DFT results

Q: What does r2SCAN+rVV10 give for Zr2HfPbSi2O12 [C2] (remark: doubtful: it includes the strain energy of another functional's geometry)?
A: The alloy formation enthalpy from the P2 parent compounds ZrHfSiO6 and ZrPbSiO6 is -1.048 meV/atom.